Calculations on MnCsPO4 (Pnma) with PBE+U yield a cell volume per atom of 18.9 Å^3/atom.

With PBEsol, we obtain for PtNi3 (Cmmm) a cell volume per atom of 11.7 Å^3/atom.